At the hybrid DFT (HSE06) level, BaSbCl in P21/m, No. 11 shows a computed energy gap of 0.00 eV. At the hybrid DFT (HSE06) level, AmOBr3 in C2/m, No. 12 shows a computed energy gap of 0.00 eV. At the r2SCAN+rVV10 level, C14H28Al4B2Br14N4 in P-1, No. 2 shows a computed energy gap of 2.91 eV. At the r2SCAN+rVV10 level, CsAl(NH2)4 in P4/n, No. 85 shows a computed energy gap of 3.99 eV. At the hybrid DFT (HSE06) level, CsLuCr2O8 in P-3m1, No. 164 shows a computed energy gap of 3.97 eV. At the hybrid DFT (HSE06) level, Hg2CdSe2S in Cmc21, No. 36 shows a computed energy gap of 0.62 eV. According to DFT (r2SCAN), Ca2Zn2P3 in C2/m, No. 12 has a computed energy gap of 0.60 eV. According to hybrid DFT (HSE06), C7H6N4 in P21/c, No. 14 has a computed energy gap of 4.18 eV.